Calculated properties

According to PBE+D3(BJ), VMoSe3S [P3m1] has an electronic density of states at the Fermi level N(EF) of 0.222 states/eV per atom, a spin polarization P close to the Fermi level of -32.27 % and a highest spin moment of any atom of 0.759 μ_B.
At the DFT (r2SCAN) level, TaTi2MoCN3 [P3m1, #156] (on the lattice of TaMoW2CN3) shows an electronic density of states at the Fermi level N(EF) of 0.301 states/eV per atom, a spin polarization P close to the Fermi level of -30.04 % and a highest spin moment of any atom of 0.603 μ_B.